Calculated properties

r²SCAN with spin–orbit coupling predicts that electrons in BaZnSi3O8 in P-1 has a S at carrier concentration 1e+18 cm⁻³ and T = 900 K of -542 uV/K, a S at carrier concentration 1e+19 cm⁻³ and T = 900 K of -345 uV/K and a S at carrier concentration 1e+20 cm⁻³ and T = 900 K of -162 uV/K. HSE06 with spin–orbit coupling predicts that electron transport in pyrite-type SiN2 has a S at carrier concentration 1e+18 cm⁻³ and T = 900 K of -790 uV/K, a S at carrier concentration 1e+19 cm⁻³ and T = 900 K of -591 uV/K, a S at carrier concentration 1e+20 cm⁻³ and T = 900 K of -394 uV/K and a S at carrier concentration 1e+21 cm⁻³ and T = 900 K of -208 uV/K. r²SCAN with spin–orbit coupling gives hole carriers in Na2TiO3 in C2/c a S at carrier concentration 1e+18 cm⁻³ and T = 900 K of 860 uV/K, a S at carrier concentration 1e+19 cm⁻³ and T = 900 K of 662 uV/K, a S at carrier concentration 1e+20 cm⁻³ and T = 900 K of 464 uV/K and a S at carrier concentration 1e+21 cm⁻³ and T = 900 K of 270 uV/K. HSE06 with spin–orbit coupling gives electron transport in CuAlSeS in I212121 a S at carrier concentration 1e+18 cm⁻³ and T = 900 K of -491 uV/K, a S at carrier concentration 1e+19 cm⁻³ and T = 900 K of -300 uV/K and a S at carrier concentration 1e+20 cm⁻³ and T = 900 K of -154 uV/K. r²SCAN with spin–orbit coupling gives electrons in Ba2SrMoO6 in I4/m a S at carrier concentration 1e+18 cm⁻³ and T = 900 K of -729 uV/K, a S at carrier concentration 1e+19 cm⁻³ and T = 900 K of -531 uV/K, a S at carrier concentration 1e+20 cm⁻³ and T = 900 K of -335 uV/K and a S at carrier concentration 1e+21 cm⁻³ and T = 900 K of -152 uV/K. HSE06 with spin–orbit coupling predicts that electrons in SrSn2As2 in R-3m has a S at carrier concentration 1e+18 cm⁻³ and T = 900 K of -82 uV/K, a S at carrier concentration 1e+19 cm⁻³ and T = 900 K of -103 uV/K, a S at carrier concentration 1e+20 cm⁻³ and T = 900 K of -191 uV/K and a S at carrier concentration 1e+21 cm⁻³ and T = 900 K of -94 uV/K. r²SCAN with spin–orbit coupling gives hole carriers in strontium selenite (SrSeO3) in P21/m a S at carrier concentration 1e+18 cm⁻³ and T = 900 K of 792 uV/K, a S at carrier concentration 1e+19 cm⁻³ and T = 900 K of 593 uV/K, a S at carrier concentration 1e+20 cm⁻³ and T = 900 K of 395 uV/K and a S at carrier concentration 1e+21 cm⁻³ and T = 900 K of 200 uV/K. r²SCAN with spin–orbit coupling gives hole carriers in Cu2ZnGeSe2S2 in Pmn21 (remark: The undoped crystal's own electrons and holes change the coefficient by 10 μV/K or more up to 10¹⁸ per cm³ at 600 K and up to 10¹⁹ at 900 K, and the second set's often at heavier doping and lower temperature too. Those values, of which some even have their sign reversed, hang on the gap, and on giving electrons and holes the same relaxation time. r2SCAN usually makes a gap too narrow. HSE06 gives these bands a gap of 1.45 eV) a S at carrier concentration 1e+18 cm⁻³ and T = 900 K of -41 uV/K, a S at carrier concentration 1e+19 cm⁻³ and T = 900 K of 434 uV/K, a S at carrier concentration 1e+20 cm⁻³ and T = 900 K of 281 uV/K and a S at carrier concentration 1e+21 cm⁻³ and T = 900 K of 138 uV/K.